amorphous InGaZnO4 of low density (5.53 g/cm³), O atom (bonded to 1 Ga and 3 Zn; 4.00 Å from the defect) at an O vacancy holding two H (charge 0; as two H on metals; the missing O was bonded to 2 In and 1 Zn; nearest metals In at 2.0 Å, Zn at 2.1 Å, In at 2.1 Å, Zn at 3.6 Å and Zn at 3.6 Å) / r²SCAN (remark: not checked against measurements; a learned potential made the glass; with the core hole its sign may differ) / ΔE_B(O 1s, initial state) with respect to the pristine-film O average: 0.01 eV / initial-state O 1s core-level shift (CLS) from the same atom's binding energy in the pristine structure: 0.05 eV